Simulation summary

| crystal | space group | system | theory | remark | maximum zone-center phonon frequency (no LO-TO splitting) [cm⁻¹] |
|---|---|---|---|---|---|
| KLaSn2O6 | C2/m | on the lattice of KLaTi2O6 | r²SCAN | without LO-TO splitting | 841 |
| Cd$_{3}$Hg$_{3}$S$_{5}$Se | P3m1, trigonal | - | PET-OMAD-S (machine-learned potential) | without LO-TO splitting | 288 |
| Ag$_{2}$TeF$_{6}$ | P-31m, trigonal | - | GGA-PBEsol | doubtful: it relaxed to a cell whose proportions differ from the given one's by over 8%; without LO-TO splitting | 475 |
| In5Al2P4As3 | R3m | +2.4% biaxial strain in the (0001) plane | r²SCAN | without LO-TO splitting | 431 |
| ZnAgPd$_{2}$ | Fm-3m, cubic | - | HISS | without LO-TO splitting | 195 |
| W$_{2}$TiZrSi$_{2}$ | P4mm, tetragonal | - | HSE06 | without LO-TO splitting | 406 |
| Zr6GaGe | P-6m2 | - | PET-OMat-S (machine-learned potential) | without LO-TO splitting | 207 |
| Pd7Co | Fm-3m | - | MACE-MPA-0 (machine-learned potential) | without LO-TO splitting | 224 |
| AuRb$_{4}$Br$_{3}$ | Cmmm, orthorhombic | - | r²SCAN | without LO-TO splitting | 92 |
| SnPd | Cmcm, orthorhombic | - | LDA | without LO-TO splitting | 188 |
| Sc$_{2}$CuLiS$_{4}$ | I-42m, tetragonal | - | HSE06 | without LO-TO splitting | 348 |
| RbLiZnTe2 | P3m1 | - | GGA-PBEsol | without LO-TO splitting | 334 |
| Ag$_{3}$RbSe$_{2}$ | P-3m1, trigonal | - | PET-MAD-S 1.6 (machine-learned potential) | without LO-TO splitting | 252 |
| Pb$_{2}$Zr$_{2}$CGe$_{3}$ | Pmm2, orthorhombic | - | HSE06 | without LO-TO splitting | 581 |
| KRbSeS | P3m1, trigonal | - | GGA-PBEsol | without LO-TO splitting | 351 |
| PtPdSr$_{2}$P$_{2}$ | Pc, monoclinic | - | GGA-PBEsol | without LO-TO splitting | 336 |